Computed values

trigonal CdZn2S2Te (space group P3m1, no. 156); DFT-PBEsol (remark: doubtful: the gap is so narrow that the bands may be inverted); average electron effective mass 0.09 m_0
orthorhombic GaAl2As3 (space group C222, no. 21); WC; average electron effective mass 0.10 m_0
orthorhombic Mg5HgO6 (space group Amm2, no. 38); MVS; average electron effective mass 0.38 m_0
orthorhombic Cd2ZrO4 (space group Imma, no. 74); vdW-DF3-opt2; average electron effective mass 0.30 m_0
rhombohedral K4CdAs2 (space group R-3m, no. 166), 2 GPa; DFT-PBEsol; average electron effective mass 0.24 m_0
Mg2PbSnS4 (space group P2/m); hybrid DFT (HSE06) (remark: doubtful); average electron effective mass 0.31 m_0
monoclinic AgBSe2 (space group Cc, no. 9); DFT-PBEsol; average electron effective mass 0.62 m_0
trigonal RbAu3S2 (space group P-3m1, no. 164); mBEEF; average electron effective mass 0.41 m_0